clean (0001) surface of ruthenium, reaction Hf(NEtMe)4 → C12H31HfN4* + H* (by C-H scission; Hf(NEtMe)4 = tetrakis(ethylmethylamido)hafnium) at a full inhibitor layer of acetic acid (bound by AcOH → C2H3O2* + ½ H2; 7.6 per nm²), less one molecule per cell,, 1.57 nm² cell by r²SCAN+rVV10 → reacting C-H distance at the transition state 1.68 Å, reacting H-Ru distance at the transition state 1.71 Å, reacting C-Ru distance at the transition state 2.28 Å
clean (111) surface of copper, reaction HfCp(NMe2)3 → C11H22HfN3* + H* (by C-H scission; HfCp(NMe2)3 = (cyclopentadienyl)tris(dimethylamido)hafnium) at a full inhibitor layer of butylamine (bound by BuNH2 → C4H10N* + ½ H2; 6.1 per nm²), less one molecule per cell,, 1.48 nm² cell by r²SCAN+rVV10 (remark: a surface atom is drawn up, over an unknown barrier; an unconfirmed saddle) → reacting C-H distance at the transition state 2.33 Å, reacting H-Cu distance at the transition state 1.57 Å, reacting C-Cu distance at the transition state 3.86 Å
bare W(110), reaction Mo(cht)(CO)3 → C10H7MoO3* + H* (by C-H scission; Mo(cht)(CO)3 = tricarbonyl(cycloheptatriene)molybdenum) at a full inhibitor layer of (dimethylamino)trimethylsilane (bound by SiMe3(NMe2) → SiC5H14N* + ½ H2; 2.0 per nm²), 1.48 nm² cell by r²SCAN+rVV10 (remark: the inhibitors move aside, over an unknown barrier) → reacting C-H distance at the transition state 1.50 Å, reacting H-W distance at the transition state 1.82 Å, reacting C-W distance at the transition state 2.19 Å